Calculations on the reaction Si-N + HF → Si-F + H-N of one molecule with one Si-N bond in amorphous Si3N4 (at one 1.74 Å bond picked as typical, with the attacked Si bonded to 4 N, and the leaving N to 3 Si at angles of 93° and 145° to the bond, in the product) with r2SCAN+rVV10 (remark: a learned potential made the glass; the molecule splits at another bond first; the attacked bond doesn't fully break) yield a distance from the attacked Si to the leaving N of 1.87 Å, a distance from the attacked Si to the molecule's F of 1.76 Å, a distance from the molecule's F to the transferred H of 2.66 Å and a distance from the leaving N to the transferred H of 1.04 Å.
With r2SCAN ΔSCF on HSE06 geometries, we obtain for an O atom (bonded to 3 Hf at 2.08 to 2.15 Å; 4.7 Å into the amorphous HfO2 from the interface) in a stack of HfO$_2$ on (110) GaAs (remark: atoms' shifts narrowly missed their lab check; one small model of the interface) a core-level O 1s binding-energy shift (relative to the mean line inside the amorphous HfO2) of -0.02 eV.
Calculations on the gas-phase reaction Si(CH3)3(OC(CF3)(CHC(CF3)(O))) → Si(CH3)3(OH) + CF3CCC(CF3)O with PBE0-D3(BJ) (remark: not checked against measurements) yield a reaction enthalpy at 298 K of 202.4 kJ/mol and a reaction entropy at 298 K and 1 bar of 216 J/(mol K).
Calculations on the transition state in the aqueous cleavage of the Hf-O bond of Hf(OH)3-OAl(OH)2(H2O) (a cluster model of doped or mixed HfO2) by acid hydrolysis with H3O⁺ (3 further explicit waters, etchant at 1 mol/L, hydrolysis; at this point: Hf-O breaks) with B3LYP-D4/C-PCM yield a Hf-O distance (bond to the leaving group) of 2.951 Å and a magnitude of the imaginary frequency of 112 cm-1.
With PBE0-D3(BJ)//ωB97X-D3(BJ), we obtain for gaseous NO3 (name: the neutral radical of the nitrato ligand) (remark: not checked against measurements) a vertical ionization energy of 13.00 eV, an adiabatic ionization energy (the cation is in loosely held pieces) of 11.69 eV, a vertical electron affinity of 3.50 eV and an anion vertical detachment energy of 3.95 eV.
Calculations on a freestanding 2H-phase WS$_2$ monolayer with one S atom replaced by W under 4% in-plane biaxial tension with dielectric-dependent range-separated hybrid r2SCAN (remark: such values missed their lab check) yield a transition level above valence band (+1/0) of 0.41 eV, a transition level below conduction band (+1/0) of 1.49 eV, a transition level relative to the vacuum level (+1/0) of -5.75 eV, a transition level above valence band (0/-1) of 1.58 eV, a transition level below conduction band (0/-1) of 0.32 eV and a transition level relative to the vacuum level (0/-1) of -4.58 eV.
With r2SCAN+rVV10, we obtain for AlMe3 adsorbed on amorphous HfO2 with 6.7 F per nm² (coverage 0.84 per nm², intact) (remark: not checked against measurements; one small patch, and a learned potential made the glass; counts from the monomer, though the vapour can be largely dimers; the surface is metastable, as it has a lower form) an adsorption energy (negative if bound) of -1.74 eV.
Calculations on the reaction O2* → 2 O* on Ru(0001) precovered with 2.9 tmm per nm² (1.02 nm² cell, tmm: trimethylenemethane) with optB88-vdW//rev-vdW-DF2 (remark: the same calculation in rev-vdW-DF2 missed its lab check on clean surfaces' barriers; no saddle, as the path falls straight to the products; the top lies below the separated reactants or products) yield an energy of the proposed path's top above the separately adsorbed products of 3.41 eV.
Calculations on gaseous HfCp(NH2)2 (name: diamido(cyclopentadienyl)hafnium) with r2SCAN-D4//ωB97X-D3(BJ) (remark: not checked against measurements) yield a vertical ionization energy of 5.90 eV and an adiabatic ionization energy of 5.59 eV.
With r2SCAN ΔSCF, we obtain for a Ga atom (neighbours O at 1.82, 1.86, 1.86 and 1.92 Å; nearest metal Ga at 3.06 Å; 2.2 Å from the defect) at an O vacancy (charge +2; the missing O was bonded to 3 Ga; nearest metals Ga at 2.0 Å, Ga at 2.1 Å, Ga at 2.2 Å, Ga at 2.9 Å and Ga at 3.5 Å) in a-InGaZnO (In:Ga:Zn = 1:4:1) (remark: not checked against measurements; a learned potential made the glass; includes a lasting rearrangement of the glass; without the cell's charged background, about 0.2 eV higher per unit of positive charge) a core-level Ga 2p binding-energy shift (relative to its element's mean in the defect-free film) of 0.53 eV.
With r²SCAN, we obtain for a Ga atom (bonded to 4 O; 2.79 Å from the defect) at interstitial H (charge -1; as H on metal; nearest metals Zn at 1.6 Å, Zn at 1.7 Å, Ga at 2.5 Å, Ga at 2.8 Å and In at 3.5 Å) in InGaZnO$_4$ in the amorphous phase (remark: such values missed their lab check; a learned potential made the glass; usually not the lowest form at this charge; includes a lasting rearrangement of the glass) a quadrupole coupling C_Q of ⁷¹Ga of 25.3 MHz and a field-gradient asymmetry η of 0.54.
With r2SCAN+rVV10, we obtain for the reaction Si-H + NH3 → Si-NH2 + H2 of one molecule with one Si-H bond in hydrogenated amorphous silicon carbonitride (SiCN:H) with 39% H (modelled as Si36N22C28H54) (at one 1.49 Å bond picked for a low product, with the attacked Si bonded to 1 H, 2 N and 1 C, and the leaving H to 1 Si) (remark: the glass is a bond-switching model; other bonds change too) a zero-point correction to the transition-state energy (relative to the free gas and the empty glass) of 0.02 eV.
Calculations on polar orthorhombic (Pca21) ZrO2 with Sr on 3.12% of the cation sites and compensating vacancies on 1.56% of the O sites (stress-free, one quasi-random Zr31SrO63 cell, uniform polarization reversal through the tetragonal structure) with r2SCAN+rVV10 yield a mean travel of the anions relative to the cations of 0.527 Å and an effective charge of an anion over its travel of -1.97 e.
Calculations on gaseous AlCl2(NSi2H6) (name: dichloro(disilylamido)aluminium) with CCSD(T)//ωB97X-D3(BJ) (remark: not checked against measurements) yield an adiabatic ionization energy of 9.56 eV, an adiabatic electron affinity of 1.19 eV and an anion vertical detachment energy of 2.51 eV.
With r2SCAN+rVV10//rev-vdW-DF2, we obtain for the reaction SiH2SiH2* → 2 SiH2* on Si-terminated MnP-type RhSi(011) (axes b < a < c) (remark: not checked against measurements) a reaction energy (each species adsorbed separately) of -0.28 eV.
Calculations on HfO$_2$:Mn (Pca2₁, 3.12% cation-site substitution, 1.56% of O sites vacant for charge balance) (stress-free, one quasi-random Hf31MnO63 cell, single domain, axis 1 the long one and 3 along the polarization as counted from fluorite) with r2SCAN+rVV10 (remark: not checked against measurements) yield an elastic constant C44 of 91 GPa, an elastic constant C55 of 91 GPa and an elastic constant C66 of 130 GPa.
With scalar-relativistic CCSD(T), we obtain for the Sb + Te system (two neutral atoms in free space) (lowest electronic state found, relative to the separate atoms) (remark: not checked against measurements) an interaction energy (0.9 Å apart) of 490.8 eV, an interaction energy (1 Å apart) of 311.7 eV, an interaction energy (1.1 Å apart) of 200.2 eV, an interaction energy (1.2 Å apart) of 131.0 eV, an interaction energy (1.3 Å apart) of 87.17 eV and an interaction energy (1.4 Å apart) of 58.59 eV.
With PBEsol on rescaled r2SCAN geometries, we obtain for an unsupported 0.61-nm-thick nanosheet with (100) faces, made of cubic Al$_3$Sc intermetallic (space group Pm$\bar{3}$m) (3 atomic layers, both faces Al-terminated, with 6 F atoms/nm² adsorbed in an ordered layer on the top face) (remark: this method missed its lab check on elements' work functions) a work function (mean of the top and bottom faces) of 4.20 eV.
Calculations on clean alpha-phase MoO$_3$(010) substrate after NH$_3$ adsorption (coverage 0.77 per nm², intact) with rev-vdW-DF2//r2SCAN+rVV10 yield an adsorption energy (negative if bound) of -0.28 eV.
With RPBE + Boltzmann transport with electron-phonon scattering, we obtain for YAu2 (space group I4/mmm) (remark: the same calculation in r2SCAN missed its lab check on Hall coefficients for a constant mean free path; the functionals disagree on the Hall coefficient's sign) an ordinary weak-field Hall coefficient at 295 K (negative if electron-like) (field along a) of -1.44 ×10⁻¹⁰ m³/C, an ordinary weak-field Hall coefficient at 295 K (negative if electron-like) (field along c) of 2.29 ×10⁻¹⁰ m³/C and an ordinary weak-field Hall coefficient at 295 K (negative if electron-like) (averaged over directions) of -0.198 ×10⁻¹⁰ m³/C.
Calculations on an O atom (bonded to 1 Ga and 3 Zn at 1.85 to 2.05 Å) in amorphous Ga-Zn-O with Ga:Zn = 1:5 (defect-free, quenched sample 2) with LAK on r2SCAN geometries (remark: such values missed their lab check; a learned potential made the glass) yield a quadrupole coupling C_Q of ¹⁷O of -2.20 MHz.
Calculations on Ti on C's site in 4H-SiC (space group P63mc) (on the 2b site with 4 Si neighbours at a mean 1.88 Å) with r2SCAN with HSE06 band edges (remark: such peaks were too low in GaN; this method missed its lab check on levels) yield an emission peak if radiative (hole capture at charge +1) of 1.34 eV.
Calculations on the reaction OH(surface) + HF(g) → F(surface) + H2O(g) on reconstructed hydroxylated hexagonal La$_2$O$_3$(0001) (OH-terminated) with 5.0 OH/nm² replaced by F (1.20 nm² cell) with RPBE//r2SCAN+rVV10 (remark: not checked against measurements) yield a mean reaction energy (from zero up to this coverage) of -0.90 eV and a mean reaction energy (from 2.5 per nm² up to this coverage) of -0.86 eV.
Calculations on solid Ga(C10H18NO2)2Cl (C10H18NO2 has SMILES CCOCCCN=C(C)C=C(C)[O-]) (molecular crystal, space group P21/c, 4 formula units per primitive cell) with r2SCAN-D4//rev-vdW-DF2 (remark: the same calculation in rev-vdW-DF2 missed its lab check on differences between like compounds) yield a static sublimation energy (no vibrations) of 165.4 kJ/mol, a sublimation enthalpy at 298 K (estimated as the static energy minus 2RT) of 160.5 kJ/mol and a D4 dispersion part of the static sublimation energy of 102.3 kJ/mol.
Calculations on an O atom (bonded to 3 In and 1 Zn; 2.52 Å from the defect) at an O vacancy holding one H (charge +1; as H on metal; the missing O was bonded to 1 In and 2 Zn; nearest metals Zn at 2.0 Å, Zn at 2.2 Å, In at 2.5 Å, Zn at 3.0 Å and In at 3.1 Å) in amorphous In-Ga-Zn oxide (In:Ga:Zn = 2:1:3) with HSE06 on r2SCAN geometries (remark: such values missed their lab check; a learned potential made the glass; the sign means little, as η is near 1) yield a quadrupole coupling C_Q of ¹⁷O of -1.90 MHz.
Calculations on a single tungsten adatom on the (110) surface of body-centered cubic tungsten (in a larger cell of 126 sites, ideal cut) with r²SCAN (remark: this method missed its lab check) yield a migration barrier (along [001]) of 0.93 eV and a migration barrier (across [001]) of 0.93 eV.
Calculations on gaseous GeH3Cl with PBE0-D3(BJ) yield a Ge-H distance (centre to ligand) of 1.522 Å, a Ge-Cl distance (centre to ligand) of 2.154 Å, an intrinsic atomic orbital charge on the central Ge of 0.58 e and a Bader charge on the central Ge of 1.54 e.
With r2SCAN+rVV10, we obtain for the reaction OH* + EtOH → OEt* + H2O (EtOH = ethanol) on hydroxylated monoclinic ZrO2(-111), with 4.5 bridging OH per nm² (1.33 nm² cell) (remark: not checked against measurements) a reaction energy (from the separated reactants to the adsorbed products) of -1.43 eV, a reaction energy (from the separated reactants to the separated products) of -0.10 eV and a desorption energy of the gaseous product of 1.33 eV.
Calculations on the aqueous equilibrium [WO(O2)2(OH)(H2O)]⁻ ⇌ [WO(O2)2(OH)2]²⁻ + H⁺ (ligand, in any protonation state: peroxide) with r2SCAN-D4/SMD//B3LYP-D4 with 12 explicit outer waters (remark: the same calculation in ωB97M-V/SMD missed its lab check; the method's mean absolute error on like measurements is 2.6 log units) yield a pKa at 25 °C of 8.5.
Calculations on a Ga atom (bonded to 4 O at 1.82 to 1.89 Å) in a-InGaZnO (In:Ga:Zn = 2:2:1) (defect-free, quenched sample 5) with LAK on r2SCAN geometries (remark: such values missed their lab check; a learned potential made the glass) yield a quadrupole coupling C_Q of ⁷¹Ga of 15.3 MHz.
With ωB97M-V without VV10//ωB97X-D3(BJ), we obtain for gaseous Ta(NH2)2 (name: diamidotantalum) (remark: not checked against measurements) a mean static electronic polarizability of 13.3 Å³.
With rev-vdW-DF2, we obtain for the band of the skeletal bend at Si bonded to three C and O (mixed with the skeletal bend at In bonded to six O; the lower in wavenumber of 2 such; one mode per cell) at the reacting site after the step O-H* + SiMe3(NMe2) → O-SiMe3* + HNMe2 on hydroxylated bixbyite In2O3(111), with 3.4 bridging OH per nm² (1.8 nm² cell) (remark: such values missed their lab check in r2SCAN+rVV10; the product may have lower forms; less sure, as it couples to atoms that were held) a harmonic wavenumber of 290 cm-1.